Simulation summary

Task: estimate the BEEF-vdW result for cristobalite-type PNO (I212121).
Answer: average volume per atom 13 A^3/atom

Task: estimate the r2SCAN result for MnFeGa2 (Fm-3m).
Answer: calculated density 7.668 g/cm3, avg. NN distance rNN 2.601 Å, unit-cell edge length a 6.007 Å and mean distance between the gallium site and the 8 closest atoms 2.601 Å

Task: estimate the rev-vdW-DF2 result for In2TeSe (R3m).
Answer: formation enthalpy -0.4 eV atom⁻¹

Q: What does HISS+SOC give for MgHfZn (P4/nmm)?
A: The calculated VBM–CBM gap is 0.0 eV.

Q: What does GW (G0W0@r2SCAN) give for HfS2 (R-3m)?
A: The calculated lowest direct bandgap is 3.366 eV.

Q: What does r2SCAN give for PdAu4Sn (C2/m) (remark: without LO-TO splitting)?
A: The maximum zone-center phonon frequency (no LO-TO splitting) is 144 cm^-1.

Task: estimate the HSE06 result for TiNb3C3 (R3m).
Answer: calculated VBM–CBM gap 0.0 eV

Q: What does LDA give for MoNi (Pmma)?
A: The mean density of states in a window of roughly ±0.2 eV centred on EF is 0.883 states/eV per atom and the average Fermi velocity is 3.444 10⁵ m/s.

Q: What does r2SCAN give for Ti2ZnSn (I4/mmm)?
A: The e-ph resistivity at 300 K (I ∥ ab) is 17.08 μΩ·cm, the c-axis electron-phonon resistivity at 300 K is 32.58 μΩ·cm, the electron-phonon mass enhancement parameter λ is 0.303 and the electron mean free path (EMFP) at 300 K is 6.480 nm.

Task: estimate the PBEsol result for CuIr3 (Cmmm) (+2.4% uniaxial strain along [100]).
Answer: longest Cu–X distance (X = first-shell neighbor) 2.720 Å and mean strain normal to the load axis -0.748 %

Task: estimate the PBEsol result for Rb2TeSOF4 (Cm).
Answer: modulus of rigidity (Hill average) 7.09 GPa, Young's modulus E in the Hill approximation 18.84 GPa, highest Γ-point phonon frequency of the simulation cell 788.5 cm^-1, alloy formation enthalpy from the C2/m parent compounds Rb2TeO2F4 and Rb2TeS2F4 11.84 meV per atom, Poisson's ratio (Voigt–Reuss–Hill average) 0.328 and longitudinal wave velocity of the polycrystalline aggregate 2.676 km s⁻¹

Q: What does LDA give for Ba3La (Cmmm)?
A: The mean density of states in a window of roughly ±0.2 eV centred on EF is 1.451 states/eV per atom.

Task: estimate the r2SCAN+D3(BJ) result for LaFClI (R3m) (+0.75% biaxial strain in the (0001) plane).
Answer: calculated lowest direct bandgap 3.396 eV

Task: estimate the PET-OMat-S (machine-learned potential) result for ZrPt3Si2 (P6/mmm).
Answer: bulk modulus K 186 GPa

Task: estimate the SCAN result for CsRbNaAlH6 (F-43m) (-1% biaxial strain in the (001) plane).
Answer: average volume per atom 15 A^3/atom

Task: estimate the PBEsol result for Co2ZnSn (Fm-3m).
Answer: elastic stiffness constant C12 169.4 GPa, elastic stiffness constant C44 104.7 GPa, maximum local spin moment 0.192 μB and Poisson's ratio (Voigt–Reuss–Hill average) 0.383